| formula | symmetry | functional | result |
|---|---|---|---|
| MoSiSb | P4/nmm | DFT-PBEsol | C33 182.5 GPa; C44 96.21 GPa; Drude plasma energy ħω_p averaged over directions 3.573 eV; free-carrier plasma energy in the ab plane 3.851 eV; intraband plasma frequency ω_p (E ∥ c) 2.940 eV; direction-averaged ρλ 13.98 10⁻¹⁶ Ω m² |
| TaMoRu3Co3 | P4mm | DFT-PBEsol | C33 429.1 GPa; C44 197.4 GPa; Poisson's ratio (Voigt–Reuss–Hill average) 0.277; longitudinal sound velocity v_l (polycrystalline) 6.380 km/s; polycrystalline transverse sound velocity 3.542 km/s; Debye characteristic temperature from elastic data 502.6 K |
| Sc₂HfIr₂ | P3̄m1 | DFT-PBEsol | C33 185.0 GPa; C44 69.35 GPa; Drude plasma energy ħω_p averaged over directions 4.419 eV; free-carrier plasma energy in the ab plane 4.265 eV; intraband plasma frequency ω_p (E ∥ c) 4.712 eV; direction-averaged ρλ 13.59 10⁻¹⁶ Ω m² |
| Ti₂W₂C₃ | I4/mmm | DFT-PBEsol | C33 483.6 GPa; C44 132.7 GPa; Poisson's ratio (Voigt–Reuss–Hill average) 0.255; longitudinal sound velocity v_l (polycrystalline) 6.876 km/s; polycrystalline transverse sound velocity 3.946 km/s; Debye characteristic temperature from elastic data 581.6 K |
| Sr₂La₄Pd₃Pt₃ | I4/mmm | DFT-PBEsol | C33 111.0 GPa; C44 16.87 GPa; Poisson's ratio (Voigt–Reuss–Hill average) 0.353; longitudinal sound velocity v_l (polycrystalline) 3.254 km/s; polycrystalline transverse sound velocity 1.549 km/s; Debye characteristic temperature from elastic data 180.0 K |
| MgCuP | P-62m | DFT-PBEsol | C33 197.9 GPa; C44 41.03 GPa; Poisson's ratio (Voigt–Reuss–Hill average) 0.282; longitudinal sound velocity v_l (polycrystalline) 6.195 km/s; polycrystalline transverse sound velocity 3.416 km/s; Debye characteristic temperature from elastic data 466.2 K |
| Ti2RhPtZn2 | P-6m2 | hybrid DFT (HSE06) | C33 293.4 GPa; C44 23.19 GPa; Poisson's ratio (Voigt–Reuss–Hill average) 0.383; longitudinal sound velocity v_l (polycrystalline) 4.797 km/s; polycrystalline transverse sound velocity 2.087 km/s; Debye characteristic temperature from elastic data 287.1 K |
| LaCuZnAl2 | I-4m2 | hybrid DFT (HSE06) | C33 126.2 GPa; C44 39.59 GPa; Poisson's ratio (Voigt–Reuss–Hill average) 0.257 |
| Ti₃N | R3̄c | hybrid DFT (HSE06) | C33 326.2 GPa; C44 95.41 GPa; Poisson's ratio (Voigt–Reuss–Hill average) 0.269; longitudinal sound velocity v_l (polycrystalline) 7.976 km/s; polycrystalline transverse sound velocity 4.484 km/s; Debye characteristic temperature from elastic data 622.9 K |
| CsPbBiCl₆ | P312 | DFT-PBEsol | C33 9.76 GPa; C44 5.02 GPa; Poisson's ratio (Voigt–Reuss–Hill average) 0.363; longitudinal sound velocity v_l (polycrystalline) 2.062 km/s; polycrystalline transverse sound velocity 0.955 km/s; Debye characteristic temperature from elastic data 95.08 K |
| B₂AsP | P4̄m2 | DFT-PBEsol | C33 308.8 GPa; C44 165.3 GPa; Poisson's ratio (Voigt–Reuss–Hill average) 0.146; calculated Vickers hardness (empirical relation) 21.70 GPa; longitudinal sound velocity v_l (polycrystalline) 9.065 km/s; polycrystalline transverse sound velocity 5.838 km/s |
| ZrNbAlC | P3̄m1 | DFT-PBEsol | C33 263.0 GPa; C44 118.4 GPa; Poisson's ratio (Voigt–Reuss–Hill average) 0.213; longitudinal sound velocity v_l (polycrystalline) 7.118 km/s; polycrystalline transverse sound velocity 4.297 km/s; Debye characteristic temperature from elastic data 565.8 K |